| Crystal | Symmetry | System | Method | Remark | min. Ti-O distance at max. stress (neighbors defined at zero strain) [Å] | Maximum Ti–O bond length at peak stress (bonds as defined in the unstrained crystal) [Å] |
|---|---|---|---|---|---|---|
| TiO₂ | I4₁/amd | anatase structure, shear on the (001) plane along [010], all other stress components relaxed | r2SCAN | past the first instability in r2SCAN | 1.88 | 2.26 |